When CuHfO₃ (#186) is calculated with r2SCAN+U, the enthalpy of formation is -2.48 eV atom⁻¹.
When VWN3 (P3m1) is calculated with r2SCAN, the enthalpy of formation is -0.68 eV atom⁻¹.
We ran r2SCAN on GaMo3O6 (R-3m) and found that its enthalpy of formation is -1.69 eV atom⁻¹.
We ran r2SCAN on Ge₃Ni (#164) and found that its enthalpy of formation is 0.06 eV atom⁻¹.